Calculated properties

Within r²SCAN, BaPb(CO$_3$)$_2$ (space group C2/c, #15) is found to have a Bader partial charge averaged over Ba sites of 1.69 e, a Bader partial charge averaged over Pb sites of 1.55 e, a Bader partial charge averaged over C sites of 2.32 e and a Bader partial charge averaged over O sites of -1.32 e.
Within r²SCAN, ordered W$_{0.5}$Mo$_{0.5}$ (space group P$\bar{1}$, #2) is found to have a Bader partial charge averaged over W sites of -0.09 e and a Bader partial charge averaged over Mo sites of 0.09 e.
Within r²SCAN, Y$_2$HfIr$_2$In$_3$ (space group Amm2, #38) is found to have a Bader partial charge averaged over Y sites of 1.65 e, a Bader partial charge averaged over Hf sites of 1.65 e, a Bader partial charge averaged over Ir sites of -1.91 e and a Bader partial charge averaged over In sites of -0.38 e.
Au4Zn5 (space group C2/m) was studied in r²SCAN, where its Bader partial charge averaged over Au sites equals -0.64 e and its Bader partial charge averaged over Zn sites equals 0.51 e.
Zr$_4$Co$_2$Al$_5$ (space group P2/m, #10) was studied in r²SCAN, where its Bader partial charge averaged over Zr sites equals 1.25 e, its Bader partial charge averaged over Co sites equals -1.63 e and its Bader partial charge averaged over Al sites equals -0.35 e.
MgZrSn (space group P4/nmm, #129) was studied in r²SCAN, where its Bader partial charge averaged over Mg sites equals 1.47 e, its Bader partial charge averaged over Zr sites equals 1.09 e and its Bader partial charge averaged over Sn sites equals -2.56 e.
MgMn$_4$S$_8$ (space group R$\bar{3}$m, #166) was studied in r²SCAN, where its Bader partial charge averaged over Mg sites equals 1.70 e, its Bader partial charge averaged over Mn sites equals 1.34 e and its Bader partial charge averaged over S sites equals -0.88 e.
KSrSmBr$_6$ (space group P$\bar{3}$1c, #163) was studied in r2SCAN+rVV10, where its Bader partial charge averaged over K sites equals 0.86 e, its Bader partial charge averaged over Sr sites equals 1.59 e, its Bader partial charge averaged over Sm sites equals 2.04 e and its Bader partial charge averaged over Br sites equals -0.75 e.
ordered MgTe$_{0.25}$Se$_{0.5}$S$_{0.25}$ (space group P$\bar{4}$m2, #115) was studied in r2SCAN+rVV10, where its Bader partial charge averaged over Mg sites equals 1.65 e, its Bader partial charge averaged over Te sites equals -1.60 e, its Bader partial charge averaged over Se sites equals -1.65 e and its Bader partial charge averaged over S sites equals -1.69 e.
Y$_4$HfCo$_5$ (space group P4/mmm, #123) was studied in r²SCAN, where its Bader partial charge averaged over Y sites equals 1.42 e, its Bader partial charge averaged over Hf sites equals 1.30 e and its Bader partial charge averaged over Co sites equals -1.40 e.
Within r2SCAN+rVV10, Pb$_4$HgCl$_8$ (space group C2/m, #12) is found to have a Bader partial charge averaged over Pb sites of 1.33 e, a Bader partial charge averaged over Hg sites of 0.07 e and a Bader partial charge averaged over Cl sites of -0.67 e.
C10H16 (space group P-421c) was studied in r2SCAN+rVV10, where its Bader partial charge averaged over C sites equals 0.02 e and its Bader partial charge averaged over H sites equals -0.01 e.
Na$_2$CuGaF$_7$ (space group C2/c, #15) was studied in r2SCAN+U, where its Bader partial charge averaged over Na sites equals 0.92 e, its Bader partial charge averaged over Cu sites equals 1.47 e, its Bader partial charge averaged over Ga sites equals 2.20 e and its Bader partial charge averaged over F sites equals -0.79 e.
Within r²SCAN, CuP$_4$N$_7$ (space group Pmn2$_1$, #31) is found to have a Bader partial charge averaged over Cu sites of 0.68 e, a Bader partial charge averaged over P sites of 3.62 e and a Bader partial charge averaged over N sites of -2.16 e.
Within r2SCAN+U, inverse weberite ZnFeF$_5$·2H$_2$O is found to have a Bader partial charge averaged over Zn sites of 1.53 e, a Bader partial charge averaged over Fe sites of 2.16 e, a Bader partial charge averaged over O sites of -1.23 e, a Bader partial charge averaged over H sites of 0.65 e and a Bader partial charge averaged over F sites of -0.76 e.
EuGdAgTe$_3$ (space group P2$_1$/m, #11) was studied in r2SCAN+rVV10, where its Bader partial charge averaged over Ag sites equals 0.02 e, its Bader partial charge averaged over Eu sites equals 1.43 e, its Bader partial charge averaged over Gd sites equals 1.73 e and its Bader partial charge averaged over Te sites equals -1.06 e.
Within r2SCAN+rVV10, ZnIn2F4 (space group P21/m) is found to have a Bader partial charge averaged over Zn sites of 1.44 e, a Bader partial charge averaged over In sites of 0.89 e and a Bader partial charge averaged over F sites of -0.81 e.
Na$_3$Mn$_2$PuS$_6$ (space group C2/m, #12) was studied in r²SCAN, where its Bader partial charge averaged over Na sites equals 0.86 e, its Bader partial charge averaged over Mn sites equals 1.34 e, its Bader partial charge averaged over Pu sites equals 1.93 e and its Bader partial charge averaged over S sites equals -1.20 e.
AgCuPu$_2$O$_8$ (space group P$\bar{1}$, #2) was studied in r2SCAN+U, where its Bader partial charge averaged over Ag sites equals 1.13 e, its Bader partial charge averaged over Cu sites equals 1.29 e, its Bader partial charge averaged over Pu sites equals 2.70 e and its Bader partial charge averaged over O sites equals -0.98 e.
Ac$_2$AuAs$_2$O (space group C2/m, #12) was studied in r²SCAN, where its Bader partial charge averaged over Ac sites equals 2.00 e, its Bader partial charge averaged over Au sites equals -0.60 e, its Bader partial charge averaged over As sites equals -0.97 e and its Bader partial charge averaged over O sites equals -1.45 e.
Sc$_3$RhGa$_{12}$ (space group P4/mmm, #123) was studied in r²SCAN, where its Bader partial charge averaged over Sc sites equals 1.41 e, its Bader partial charge averaged over Rh sites equals -0.74 e and its Bader partial charge averaged over Ga sites equals -0.29 e.
Zr$_4$In$_2$CO (space group P$\bar{3}$m1, #164) was studied in r²SCAN, where its Bader partial charge averaged over Zr sites equals 1.41 e, its Bader partial charge averaged over In sites equals -0.94 e, its Bader partial charge averaged over C sites equals -2.22 e and its Bader partial charge averaged over O sites equals -1.54 e.
Within r2SCAN+U+rVV10, KUVCl$_6$ (space group P$\bar{3}$1c, #163) is found to have a Bader partial charge averaged over K sites of 0.87 e, a Bader partial charge averaged over U sites of 2.12 e, a Bader partial charge averaged over V sites of 1.45 e and a Bader partial charge averaged over Cl sites of -0.74 e.
Within r²SCAN, ordered K$_2$Mg$_{0.5}$Cd$_{0.5}$Sn (space group P$\bar{6}$m2, #187) is found to have a Bader partial charge averaged over K sites of 0.71 e, a Bader partial charge averaged over Mg sites of 1.15 e, a Bader partial charge averaged over Cd sites of -0.28 e and a Bader partial charge averaged over Sn sites of -1.85 e.